Calculated properties

[PET-OMat-S (machine-learned potential)] Pd2CoHf6 (space group Amm2, No. 38): VRH shear modulus G = 32.39 GPa, E_Hill = 89.39 GPa, Poisson's ratio (Voigt–Reuss–Hill average) = 0.380, longitudinal sound velocity vl (polycrystalline) = 3.596 km s⁻¹, shear sound speed (polycrystalline) = 1.584 km s⁻¹, Debye temperature (elastic) = 198.8 K
[EAM (force field)] CoAg3Al3 (space group R3m): VRH shear modulus G = 36.53 GPa, E_Hill = 98.69 GPa, C11 = 179.6 GPa, C12 = 92.01 GPa, C13 = 76.77 GPa, C33 = 149.7 GPa
[MACE-MPA-0 (machine-learned potential)] ZnSrO2 (space group P3121, No. 152): VRH shear modulus G = 29.28 GPa, E_Hill = 79.05 GPa, C11 = 132.2 GPa, C12 = 79.48 GPa, C13 = 63.45 GPa, C33 = 118.3 GPa
[MACE-MPA-0 (machine-learned potential)] Pd2PtMg3 (space group P4/mmm, No. 123) (remark: doubtful: it relaxed to a cell whose proportions differ from the given one's by over 8%): VRH shear modulus G = 29.78 GPa, E_Hill = 80.94 GPa, C11 = 106.8 GPa, C12 = 90.28 GPa, C13 = 89.05 GPa, C33 = 109.6 GPa
[PET-OMat-S (machine-learned potential)] Ga2MgGeN4 (space group I-42m, No. 121): VRH shear modulus G = 93.95 GPa, E_Hill = 234.5 GPa, C11 = 238.8 GPa, C12 = 108.5 GPa, C13 = 121.0 GPa, C33 = 217.2 GPa
[MACE-MPA-0 (machine-learned potential)] TiSc4O4Se4 (space group C2/m, No. 12): VRH shear modulus G = 36.27 GPa, E_Hill = 94.49 GPa, Poisson's ratio (Voigt–Reuss–Hill average) = 0.303, longitudinal sound velocity vl (polycrystalline) = 5.272 km s⁻¹, shear sound speed (polycrystalline) = 2.805 km s⁻¹, Debye temperature (elastic) = 364.1 K
[DFT-PBEsol] Ag2MgGeS4 (space group Pmn21, No. 31): VRH shear modulus G = 16.77 GPa, E_Hill = 46.10 GPa, Poisson's ratio (Voigt–Reuss–Hill average) = 0.375
[MACE-MPA-0 (machine-learned potential)] Bi3In3TeSe5 (space group Cm, No. 8): VRH shear modulus G = 11.07 GPa, E_Hill = 29.45 GPa, highest zone-center phonon frequency of the computed cell = 147.2 cm-1, ΔH_mix relative to InBiTe2 (R3m) and InBiSe2 (R3m) = 6.945 meV/atom, Poisson's ratio (Voigt–Reuss–Hill average) = 0.331, longitudinal sound velocity vl (polycrystalline) = 2.582 km s⁻¹
[PET-OMAD-S (machine-learned potential)] ordered PbS0.25Te0.625Se0.125 (space group P2/m, No. 10): VRH shear modulus G = 20.67 GPa, E_Hill = 53.63 GPa, highest zone-center phonon frequency of the computed cell = 179.9 cm-1, ΔH_mix relative to Pb4SSe3 (R-3m) and Pb4STe3 (R-3m) = 2.695 meV/atom, Poisson's ratio (Voigt–Reuss–Hill average) = 0.297, longitudinal sound velocity vl (polycrystalline) = 2.950 km s⁻¹
[SevenNet-l3i5 (machine-learned potential)] HfZr2PtAuNiAl3 (space group Imm2): VRH shear modulus G = 25.83 GPa, E_Hill = 72.74 GPa, highest zone-center phonon frequency of the computed cell = 300.0 cm-1, ΔH_mix relative to HfZr2Pt2NiAl3 (Amm2) and HfZr2Au2NiAl3 (Amm2) = 5.185 meV/atom, Poisson's ratio (Voigt–Reuss–Hill average) = 0.408, longitudinal sound velocity vl (polycrystalline) = 4.221 km s⁻¹
[SevenNet-l3i5 (machine-learned potential)] ordered Ta0.75Nb0.25NiSi (space group Pm, No. 6): VRH shear modulus G = 77.25 GPa, E_Hill = 206.4 GPa, highest zone-center phonon frequency of the computed cell = 395.1 cm-1, ΔH_mix relative to NbNiSi (Pnma) and TaNiSi (Pnma) = -1.303 meV/atom, Poisson's ratio (Voigt–Reuss–Hill average) = 0.336, longitudinal sound velocity vl (polycrystalline) = 5.587 km s⁻¹
[MACE-MPA-0 (machine-learned potential)] Al3Sc2La (space group P4/mmm, No. 123): VRH shear modulus G = 34.43 GPa, E_Hill = 88.28 GPa, C11 = 81.66 GPa, C12 = 55.37 GPa, C13 = 61.10 GPa, C33 = 92.49 GPa
[PET-OMat-S (machine-learned potential)] TiMn2Se4 (space group Cm, No. 8): VRH shear modulus G = 28.13 GPa, E_Hill = 67.10 GPa, Poisson's ratio (Voigt–Reuss–Hill average) = 0.193, longitudinal sound velocity vl (polycrystalline) = 3.629 km s⁻¹, shear sound speed (polycrystalline) = 2.239 km s⁻¹, Debye temperature (elastic) = 270.8 K
[DFT-PBEsol] Ca2PtO4 (space group Pbam): VRH shear modulus G = 59.57 GPa, E_Hill = 154.7 GPa, Poisson's ratio (Voigt–Reuss–Hill average) = 0.298, longitudinal sound velocity vl (polycrystalline) = 5.656 km s⁻¹, shear sound speed (polycrystalline) = 3.031 km s⁻¹, Debye temperature (elastic) = 435.3 K
[MACE-MPA-0 (machine-learned potential)] Sc3Zn4SnSi (space group P-6): VRH shear modulus G = 47.21 GPa, E_Hill = 118.7 GPa, highest zone-center phonon frequency of the computed cell = 283.8 cm-1, ΔH_mix relative to Sc3Zn4Si2 (P-62m) and Sc3Zn4Sn2 (P-62m) = 11.37 meV/atom, Poisson's ratio (Voigt–Reuss–Hill average) = 0.258, longitudinal sound velocity vl (polycrystalline) = 5.109 km s⁻¹
[SevenNet-l3i5 (machine-learned potential)] Cu4AgPt2Ni (space group Pmm2, No. 25): VRH shear modulus G = 47.96 GPa, E_Hill = 131.3 GPa, highest zone-center phonon frequency of the computed cell = 253.1 cm-1, ΔH_mix relative to Ni3AgCu4 (Pmm2) and Pt3AgCu4 (Pmm2) = -5.430 meV/atom, Poisson's ratio (Voigt–Reuss–Hill average) = 0.369, longitudinal sound velocity vl (polycrystalline) = 4.306 km s⁻¹
[MACE-MPA-0 (machine-learned potential)] Cr3W2V (space group P4/mmm, No. 123): VRH shear modulus G = 115.5 GPa, E_Hill = 311.2 GPa, C11 = 564.3 GPa, C12 = 222.9 GPa, C13 = 228.6 GPa, C33 = 554.3 GPa
[PET-OMat-S (machine-learned potential)] ordered Hg0.75Cd0.25Se0.375S0.125Te0.5 (space group Pm, No. 6): VRH shear modulus G = 13.62 GPa, E_Hill = 36.44 GPa, highest zone-center phonon frequency of the computed cell = 219.7 cm-1, ΔH_mix relative to Hg3CdSe2Te2 (R3m) and Hg3CdS2Te2 (R3m) = -2.713 meV/atom, Poisson's ratio (Voigt–Reuss–Hill average) = 0.337, longitudinal sound velocity vl (polycrystalline) = 2.832 km s⁻¹
[DFT-PBEsol] Ba2Ca2SbBiS (space group I4mm, No. 107): VRH shear modulus G = 23.91 GPa, E_Hill = 58.94 GPa, C11 = 88.23 GPa, C12 = 13.78 GPa, C13 = 11.96 GPa
[SevenNet-0 (machine-learned potential)] ordered InP0.2As0.8 (space group Imm2, No. 44): VRH shear modulus G = 18.21 GPa, E_Hill = 47.95 GPa, Poisson's ratio (Voigt–Reuss–Hill average) = 0.317, hardness (Vickers, empirical estimate) = 2.749 GPa, longitudinal sound velocity vl (polycrystalline) = 3.613 km s⁻¹, shear sound speed (polycrystalline) = 1.870 km s⁻¹
[SevenNet-l3i5 (machine-learned potential)] CdZn3O4 (space group I-42m): VRH shear modulus G = 31.31 GPa, E_Hill = 86.60 GPa, C11 = 146.2 GPa, C12 = 114.3 GPa, C13 = 113.2 GPa, C33 = 138.1 GPa
[PET-OMat-S (machine-learned potential)] TaNb3Cr8 (space group P-4m2): VRH shear modulus G = 63.87 GPa, E_Hill = 174.7 GPa, highest zone-center phonon frequency of the computed cell = 394.0 cm-1, ΔH_mix relative to TaCr2 (Fd-3m) and NbCr2 (Fd-3m) = -0.729 meV/atom, Poisson's ratio (Voigt–Reuss–Hill average) = 0.368, longitudinal sound velocity vl (polycrystalline) = 5.931 km s⁻¹
[DFT-PBEsol] K2RbFrBr4 (space group P2/m, No. 10): VRH shear modulus G = 6.84 GPa, E_Hill = 17.64 GPa, highest zone-center phonon frequency of the computed cell = 122.5 cm-1, Poisson's ratio (Voigt–Reuss–Hill average) = 0.290, longitudinal sound velocity vl (polycrystalline) = 2.508 km s⁻¹, shear sound speed (polycrystalline) = 1.364 km s⁻¹
[EAM (force field)] CoAg2Cu2 (space group I4/mmm): VRH shear modulus G = 36.48 GPa, E_Hill = 99.31 GPa, C11 = 170.8 GPa, C12 = 73.26 GPa, C13 = 111.5 GPa, C33 = 140.4 GPa